Calculated properties

## In4Ga2Se5S, nanosheet
PBEsol results
unit-cell edge length a: 3.877 angstrom
b-axis lattice constant: 20.18 angstrom
mean nearest-neighbour distance: 2.509 angstrom
separation of the outermost nuclei along the surface normal: 5.337 angstrom
shortest bond length from In to its first coordination sphere: 2.531 angstrom
longest In–neighbour distance in the first coordination sphere: 2.761 angstrom

## elpasolite CLYC
PBE results
unit-cell edge length a: 10.61 angstrom
volumetric mass density: 3.192 g/cm^3
mean nearest-neighbour distance: 2.869 angstrom
shortest bond length from Li to its first coordination sphere: 2.660 angstrom
longest Li–neighbour distance in the first coordination sphere: 2.660 angstrom
expt.: a = 10.479 Å (elpasolite (cubic K2NaAlF6 type), powder X-ray diffraction), density 3.31 g/cm³